{"formula": "ZrSiSe", "sg": "P4/nmm", "xc": "MACE-MPA-0 (machine-learned potential)", "bulk modulus [GPa]": 95, "observed": "bulk modulus = 80 GPa (tetragonal P4/nmm, 298 K, Birch-Murnaghan fit, B0' = 16, high-pressure synchrotron XRD)"}
{"formula": "TiNbRu2", "sg": "P4/mmm", "xc": "PET-OMat-S (machine-learned potential)", "bulk modulus [GPa]": 217}
{"formula": "MoSn3S8", "sg": "R-3m, rhombohedral", "xc": "PET-MAD-S 1.6 (machine-learned potential)", "bulk modulus [GPa]": 41}
{"formula": "Pb3SSe2", "sg": "P-3m1", "xc": "PBE", "bulk modulus [GPa]": 49}
{"formula": "NbSiC2", "sg": "R3m, rhombohedral", "xc": "PET-MAD-S 1.6 (machine-learned potential)", "bulk modulus [GPa]": 198}
{"formula": "GaBP2", "sg": "P-4m2, tetragonal", "xc": "r2SCAN+D3(BJ)", "bulk modulus [GPa]": 123}
{"formula": "Hg5Se2Te3", "sg": "Cm", "xc": "Stillinger-Weber (force field)", "bulk modulus [GPa]": 46}
{"formula": "NiHgF3", "sg": "Pm-3m, cubic", "xc": "MACE-MPA-0 (machine-learned potential)", "bulk modulus [GPa]": 106}
{"formula": "Na2NiF6", "sg": "Fm-3m, cubic", "xc": "PBEsol", "bulk modulus [GPa]": 35}
{"formula": "ScLuBiAlO6", "sg": "R3, rhombohedral", "xc": "r²SCAN", "bulk modulus [GPa]": 164}
{"formula": "defect chalcopyrite cadmium gallium telluride", "sg": "I-4, tetragonal", "xc": "MACE-MPA-0 (machine-learned potential)", "bulk modulus [GPa]": 27}
{"formula": "Zn4HgTe5", "sg": "Imm2", "xc": "PET-MAD-S 1.6+D3(BJ) (machine-learned potential)", "bulk modulus [GPa]": 48}